DFT results

According to r2SCAN on r2SCAN+rVV10 geometries, a free-standing HfO₂ slab (parent phase: polar orthorhombic Pca21, orientation: (010), cation layers: 2) (bulk polarization along c, pristine surfaces) (remark: not checked against measurements; it may have no barrier to the lower form; only metastable) has a surface formation energy (mean of both faces) of 1.96 J/m2, an E − E(bulk monoclinic P21/c) of 1667.8 meV per cation and an absolute vacuum-level difference between the two surfaces of 0.01 eV.
At the PBEsol on r2SCAN+rVV10 geometries level, a slab model of the monoclinic Hf₀.₅Zr₀.₅O₂ (110) surface (P21/c, free-standing, 8 cation layers) (alternating Hf and Zr planes, 1 O adsorbed as peroxide on each surface per 38 Å² cell) (remark: not checked against measurements) shows a surface formation energy (mean of both faces, relative to the crystal and free O2 at 0 K) of 1.49 J/m2, a formation energy relative to monoclinic P21/c bulk and gas-phase O₂ at 0 K of 444.0 meV per cation, a ΔE_bulk of the parent phase relative to the m-phase (P21/c) of 0.1 meV per cation, an energy change on O₂ uptake by the bare film to form peroxide, per oxygen atom added (negative if favored) of 0.093 eV and an absolute vacuum-level difference between the two surfaces of 0.08 eV.
According to HSE06 on r2SCAN+rVV10 geometries, an isolated slab with 6 metal-atom layers built from bulk non-polar Pbcn ZrO₂ in the (100) orientation (indexed in a 5.0 × 5.6 × 5.2 Å basis, double-sided replacement of oxygen with NH, 1 per side per 29 Å² cell) (remark: not checked against measurements; the Pbcn crystal isn't quite a minimum; it may have no barrier to the lower form; only metastable) has a surface formation energy (mean of both faces, relative to the crystal and free NH3 and H2O at 0 K) of 2.42 J/m2 and a ΔE vs. bulk m-phase (P21/c) and free NH₃ and H₂O at 0 K of 844.4 meV per cation.
At the LDA on r2SCAN+rVV10 geometries level, an isolated TiO₂(001) slab of 6 cation planes built from the α-PbO₂-like Pbcn phase (4.5 × 5.5 × 4.9 Å cell setting, 2×1 lateral supercell, uptake of 2 HF per 50 Å² of each surface) (remark: not checked against measurements) shows a surface formation energy (mean of both faces, relative to the crystal and free HF at 0 K) of 0.11 J/m2 and an integral adsorption energy per HF, starting from the uncovered film (negative for exothermic uptake) of -2.075 eV.
Measurements on Ni (Fm-3m) find a mean surface energy of 2.28 J/m². According to r2SCAN+rVV10 on rescaled PBEsol geometries, a (100)-oriented surface of Ni (nickel) (space group #225) (unreconstructed surface) (remark: not checked against measurements) has a surface formation energy of 2.85 J/m2.
Experimentally, Co (phase not stated) has a mean surface energy of 2.282 J/m² (high temperature, printed temperature unit doubtful). At the r2SCAN+rVV10 on rescaled PBEsol geometries level, a (101̄2)-oriented surface of Co (cobalt) (space group #194) (non-reconstructed, misoriented from (101̄1), terraces capped by a narrowly spaced plane pair, second most energetically favorable edge termination at the PBEsol level, its lowest-coordination site being Co with 7 nearest neighbors) (remark: not checked against measurements) shows a surface formation energy of 3.00 J/m2.
According to PBEsol on r2SCAN+rVV10 geometries, a freestanding Ga₂O₃ membrane with (2̄01) faces and 6 cation layers, taken from the β polymorph (C2/m) (each face carrying 2 additional O as peroxide per 45 Å² cell, 2 × 1 lateral supercell, indexing cell 12.2 × 3.0 × 5.8 Å) (remark: not checked against measurements) has a surface formation energy (mean of both faces, relative to the crystal and free O2 at 0 K) of 1.97 J/m2, an energy of formation from bulk β (C2/m) and free O₂ at 0 K of 460.4 meV per cation, an energy change on O₂ uptake by the bare film to form peroxide, per oxygen atom added (negative if favored) of 1.483 eV and an absolute vacuum-level difference between the two surfaces of 0.00 eV.